Simulation summary

[DD-r²SCANH with spin-orbit coupling] YHgInS4 [Imma]: bandgap difference (lowest direct − fundamental, DD-r2SCANH) = 0.00 eV
[DD-r²SCANH with spin-orbit coupling] spinel Y2CdSe4 [Fd-3m]: bandgap difference (lowest direct − fundamental, DD-r2SCANH) = 0.00 eV